First-principles data

Compound  Symmetry  Case  Method  Remark  Result
GaAl3C2O2  Fmm2  -1.6% [010] uniaxial strain  hybrid DFT (HSE06)  -  computed band gap 1.8 eV
BaZrSb2O8  P-3m1  -  hybrid DFT (HSE06)  -  computed smallest direct gap 4.495 eV
Au4Sc  I4/m  -  DFT-PBEsol  -  volume 17 Å³ per atom
Mo2TaSi2C5  P3m1  -  MACE-MPA-0 (machine-learned potential)  -  volume 12 Å³ per atom
InGa2Al3Sb6  P3m1  -  DFT (r2SCAN)  -  lattice constant a 4.402 Å; lattice constant c 21.57 Å; density 4.888 g/cm³; mean distance to the nearest neighbour 2.676 Å; shortest distance from Ga to its first shell of neighbours 2.659 Å; longest distance from Ga to its first shell of neighbours 2.685 Å
Nb4Co  Fmmm  -  r2SCAN+rVV10  -  density of states within about 0.2 eV of the Fermi level 1.125 states/eV per atom
GaAuYMg  F-43m  +2% [110] uniaxial strain  DFT (r2SCAN)  doubtful  density of states within about 0.2 eV of the Fermi level 0.321 states/eV per atom; mean Fermi velocity 8.720 10⁵ m/s
AlGa2NO7  Cm  -  M06-SX  -  computed smallest direct gap 4.916 eV